{"compound": "non-crystalline HfO2 with 6.7 surface OH groups per square nanometer", "system": "tetrakis(dimethylamido)hafnium adsorbed on a full inhibitor layer of imidazole (bound by imidazole + OH* → C3H3N2* + H2O; 3.3 per nm²), less one molecule per cell,, 1.19 nm² slab cell, gas phase at 10 Pa", "method": "transition-state theory on ωB97M-V//r2SCAN+rVV10", "remark": "not checked against measurements; a better pose may have been missed; one patch of a glass that a learned potential made; with estimated vibrations", "log10 of the equilibrium fractional coverage by the intact molecule at 250 °C, ignoring reactions": -2.4}